First-principles data

1. MgZn2N2 (P-3m1), +2% biaxial strain in the (0001) plane, other dimensions held: PBEsol+D3 E_strained − E_unstrained 9.889 meV atom⁻¹, mean biaxial stress (tension positive) 6.984 GPa
2. H4SnNCl3 (R3), under 1.5 GPa: r²SCAN+D3(BJ) calculated lowest direct bandgap 1.922 eV
3. CsCl-type MnPd, +1.2% isotropic strain within the (001) plane: DFT-r2SCAN (remark: not the ground state) density of states within about 0.2 eV of the Fermi energy 0.399 states/eV per atom, spin polarisation near the Fermi level -34.36 %, maximum local spin moment 4.226 μ_B, mean biaxial stress (tension positive) -1.419 GPa [expt.: unstrained MnPd (CuAuI type, P4/mmm): ordered moment = 4.4 μB (for Mn, 298 K, neutron diffraction)]
4. Rb2CdCl2Br2 (I4/mmm): WC formation enthalpy -1.7 eV per atom
5. PdTeSe (P2_1/c): r²SCAN+rVV10 (remark: without LO-TO splitting) highest phonon wavenumber at q = 0 (without LO–TO splitting) 228 cm^-1
6. Li3TaS4 (P-43m): DFT-HSE06 cell length a 6.088 angstrom, density 2.428 g/cm^3, average nearest-neighbor distance ⟨d_NN⟩ 2.365 angstrom
7. monoclinic wolframite-type CuWO4, +3% isotropic strain within the (010) plane: DFT-r2SCAN (remark: not the ground state) minimum optical phonon frequency ω_min at the Γ point (imaginary modes negative) 75.23 cm^-1
8. CuGaSn (P4/nmm): PET-MAD-S 1.6 (machine-learned potential) (remark: without LO-TO splitting) highest phonon wavenumber at q = 0 (without LO–TO splitting) 183 cm^-1
9. Ag2CuGaF6 (C2/m): r²SCAN+SOC calculated lowest direct bandgap 1.614 eV
10. CdAl4N4Te (R3m): DFT-r2SCAN minimum optical phonon frequency ω_min at the Γ point (imaginary modes negative) 31.59 cm^-1
11. Cr4PdGaS8 (F-43m): DFT-PBEsol density of states within about 0.4 eV of the Fermi energy 0.449 states/eV per atom, spin polarisation near the Fermi level 62.84 %, Voigt–Reuss–Hill shear modulus 14.78 GPa, VRH Young's modulus 42.32 GPa, second-order elastic constant C11 109.7 GPa, second-order elastic constant C12 100.7 GPa
12. MgCdSSe (Pmm2), +1.6% biaxial strain in the (010) plane, other dimensions held: DD-RSH-CAM calculated VBM–CBM gap 3.0 eV
13. Ta2Nb2CN (P3m1), -2% isotropic strain within the (11-20) plane: DFT-r2SCAN cell volume per atom 13 A^3/atom
14. In4PbS3 (I4/mmm): N12 cell volume per atom 24 A^3/atom
15. Zr2PdAs3 (P-4m2): DFT (LDA) density of states within about 0.4 eV of the Fermi energy 0.464 states/eV per atom
16. BaTaNO2 (P4mm): SCAN conduction-band effective mass 0.52 m₀
17. Ba2AgAsO6 (I4/m): DFT-HSE06 formation enthalpy -1.6 eV per atom
18. Ti5Te (Cmmm): DFT-r2SCAN minimum optical phonon frequency ω_min at the Γ point (imaginary modes negative) 134.2 cm^-1
19. BeNa2SiSe4 (I-4): DFT-HSE06 calculated VBM–CBM gap 3.7 eV
20. Ti6Sn2O (P-3m1): DFT (LDA) (remark: doubtful: it includes the strain energy of another functional's geometry) formation enthalpy -1.0 eV per atom
21. BeHg3S4 (P-43m): TASK conduction-band effective mass 0.17 m₀
22. ordered TiSi0.5Ge0.5 (Amm2): PBEsol+DMFT highest long-lived on-site d-electron moment in the paramagnetic (PM) phase 0.091 μ_B, highest instantaneous on-site magnetic moment of the d electrons 1.645 μ_B, quasiparticle mass enhancement 1.157
23. CsSnCl3 (I4/mcm), on the lattice of CsSnBr3: DFT-HSE06 (remark: without LO-TO splitting) highest phonon wavenumber at q = 0 (without LO–TO splitting) 201 cm^-1
24. Mg3Ge2ZnO6 (Pm): rVV10 hole conductivity effective mass (directional harmonic mean) 2.378 m₀
25. Mo2IrRh (P4/mmm): DFT (LDA) density of states within about 0.4 eV of the Fermi energy 0.640 states/eV per atom
26. SrMgZn2F8 (Cmmm): DFT-PBEsol (remark: without LO-TO splitting) highest phonon wavenumber at q = 0 (without LO–TO splitting) 495 cm^-1
27. Sn2GeSSe5 (P3m1): HSE06+D3(BJ) formation enthalpy -0.4 eV per atom
28. Au4SnPbSb4 (C2/m): DFT-r2SCAN cell volume per atom 25 A^3/atom
29. Ta4NbWC3 (P3m1): MACE-MPA-0 (machine-learned potential) (remark: without LO-TO splitting) highest phonon wavenumber at q = 0 (without LO–TO splitting) 576 cm^-1
30. TiNbVW (F-43m), -0.75% isotropic strain within the (001) plane: DFT-r2SCAN minimum optical phonon frequency ω_min at the Γ point (imaginary modes negative) 161.0 cm^-1
31. InBiS3 (C2/m): r²SCAN+D3(BJ) formation enthalpy -0.6 eV per atom
32. WNi6Zn (P4/mmm), +1% isotropic strain within the (001) plane: DFT-HSE06 cell volume per atom 11 A^3/atom